Computed values

Ru (Fm-3m), tensile axis ∥ [221], all other σij = 0 | r2SCAN meta-GGA (remark: past the first instability in r2SCAN) | minimum Ru–Ru distance at maximum stress among atoms that are neighbors in the unstrained crystal: 2.64 Å | longest Ru–Ru bond length at peak stress (bonds as defined in the unstrained crystal): 3.07 Å